DFT results

[SevenNet-l3i5 (machine-learned potential)] KNbO3 (P4mm), +2% uniaxial strain along [001], other dimensions held: elastic strain energy = 1.501 meV/atom, tension-positive uniaxial stress = 1.623 GPa
[r2SCAN] ZnHgCdMgTe4 (Pm): lowest zone-center optical phonon frequency (negative if imaginary) = 26.09 cm⁻¹
[HSE06+BSE] Ga2Al2SrBaO8 (P-3), under biaxial strain of +1% in the (0001) plane: n at 589 nm including e–h interaction = 1.857
[PBEsol] Ga3Pd2 (P-3m1): volume = 16.1 Å³ per atom
[HSE06] PtCo4 (Immm), in the Co4Ni lattice: total magnetic moment per atom = 1.69 Bohr magnetons per atom
[PBEsol] WPtSrO6 (P312): elastic stiffness constant C13 = 69.87 GPa, elastic stiffness constant C33 = 101.0 GPa, elastic stiffness constant C44 = 39.63 GPa, Poisson's ratio (Hill) = 0.330, aggregate compressional wave velocity VP = 4.546 km/s, S-wave velocity of the polycrystalline material = 2.290 km/s
[HSE06] CoRuHf4 (I422): theoretical bandgap energy = 0.00 eV
[PET-OMat-S (machine-learned potential)] alpha-FeBiO3, under biaxial strain of -1% in the (10-10) plane (remark: without LO-TO splitting): maximum zone-center phonon frequency (no LO-TO splitting) = 630 cm⁻¹ [experiment: unstrained FeBiO3 (R3c): highest zone-centre phonon = 598.84 cm⁻¹ (E mode, highest Raman-active mode)]
[PBEsol] TiCdCu2S4 (I-42m), uniaxial strain ∥ [100]: -1.5%, transverse dimensions constant: lowest zone-center optical phonon frequency (negative if imaginary) = 54.94 cm⁻¹
[PET-MAD-S 1.6 (machine-learned potential)] Nb3V2Cr (Cmmm), +3.6% biaxial strain in the (001) plane: volume = 16.1 Å³ per atom
[r2SCAN] AlTlZnSeTe3 (P1): lowest zone-center optical phonon frequency (negative if imaginary) = 49.87 cm⁻¹
[r²SCAN-L] RhIn2 (I4/mcm): volume = 20.5 Å³ per atom
[MS0] AgRu3Ti4 (Pmmm), in the Ti4Ru3Cu lattice: D(E) averaged from about 0.2 eV below to about 0.2 eV above EF = 0.637 states/eV per atom
[WC+SOC] Mo4TiNb (Cmmm): D(E) averaged from about 0.2 eV below to about 0.2 eV above EF = 0.592 states/eV per atom
[SevenNet-l3i5 (machine-learned potential)] Al3InSc2N6 (Pm): bulk modulus K = 205 GPa
[r2SCAN] AlAu2Ag2 (C2/m) (remark: doubtful: the cell and its end members may not have kept one structure): mixing enthalpy with respect to I4/m Au4Al and I4/m Ag4Al = -50.24 meV/atom